First-principles data

| compound | space group | method | remark | result |
|---|---|---|---|---|
| rhombohedral Na₂InNpCl₆ | R3 | r2SCAN+rVV10 shifted to the HSE06 gap | - | refractive index at long wavelengths 1.74; electronic permittivity 3.04; refractive index at 589 nm 1.78; birefringence at long wavelengths 0.005; birefringence at 589 nm 0.009; Abbe number 32 |
| Mg2Mn3O7 | P-1 | r2SCAN+U shifted to the HSE06 gap | - | refractive index at long wavelengths 2.16; electronic permittivity 4.68; refractive index at 589 nm 2.36; birefringence at long wavelengths 0.301; birefringence at 589 nm 0.420; onset of direct absorption at 1 per μm 2.35 eV |
| monoclinic Sm₂TmIn₃Se₆ | C2/m | r2SCAN+rVV10 shifted to the HSE06 gap | - | refractive index at long wavelengths 2.93; electronic permittivity 8.59; refractive index at 589 nm 3.43; birefringence at long wavelengths 0.161; birefringence at 589 nm 0.389; onset of direct absorption at 1 per μm 2.08 eV |
| Sr6SbP3 | P21/m | r2SCAN+rVV10 shifted to the HSE06 gap | - | refractive index at long wavelengths 2.66; electronic permittivity 7.09; refractive index at 589 nm 3.36; birefringence at long wavelengths 0.021; birefringence at 589 nm 0.575; onset of direct absorption at 1 per μm 1.44 eV |
| cubic Fr₂NaDyBr₆ | Fm3̄m | r2SCAN+rVV10 shifted to the HSE06 gap | 4f levels left out | refractive index at long wavelengths 1.78; electronic permittivity 3.17; refractive index at 589 nm 1.81; Abbe number 34; onset of direct absorption at 1 per μm 5.72 eV; calculated onset above band gap 0.16 eV |
| Tl4TiSe4 | P21/c | r2SCAN+rVV10 shifted to the HSE06 gap | - | refractive index at long wavelengths 2.87; electronic permittivity 8.22; refractive index at 589 nm 3.26; birefringence at long wavelengths 0.105; birefringence at 589 nm 0.155; onset of direct absorption at 1 per μm 2.68 eV |
| orthorhombic Na₂PdSe₂ | Immm | r2SCAN shifted to the HSE06 gap | - | refractive index at long wavelengths 2.68; electronic permittivity 7.20; refractive index at 589 nm 3.49; birefringence at long wavelengths 0.957; birefringence at 589 nm 2.011; onset of direct absorption at 1 per μm 1.98 eV |
| triclinic C₆H₉ClCuN₂O₄ | P1̄ | r2SCAN+rVV10 shifted to the HSE06 gap | - | refractive index at long wavelengths 1.74; electronic permittivity 3.03; refractive index at 589 nm 1.78; birefringence at long wavelengths 0.335; birefringence at 589 nm 0.369; Abbe number 28 |
| AgZrF5 | Immm | r2SCAN shifted to the HSE06 gap | - | refractive index at long wavelengths 1.50; electronic permittivity 2.24; refractive index at 589 nm 1.51; birefringence at long wavelengths 0.061; birefringence at 589 nm 0.066; Abbe number 56 |
| rhombohedral Na₄Y₃CrS₈ | R3̄m | r2SCAN shifted to the HSE06 gap | - | refractive index at long wavelengths 2.29; electronic permittivity 5.23; refractive index at 589 nm 2.45; birefringence at long wavelengths 0.138; birefringence at 589 nm 0.194; onset of direct absorption at 1 per μm 2.64 eV |
| BaAg2GeTe3S | P1 | r2SCAN+rVV10 shifted to the HSE06 gap | - | refractive index at long wavelengths 2.94; electronic permittivity 8.63; refractive index at 589 nm 3.45; birefringence at long wavelengths 0.224; birefringence at 589 nm 0.540; onset of direct absorption at 1 per μm 0.67 eV |
| Na3HO | P21/m | r2SCAN shifted to the HSE06 gap | - | refractive index at long wavelengths 1.63; electronic permittivity 2.67; refractive index at 589 nm 1.68; birefringence at long wavelengths 0.051; birefringence at 589 nm 0.059; Abbe number 17 |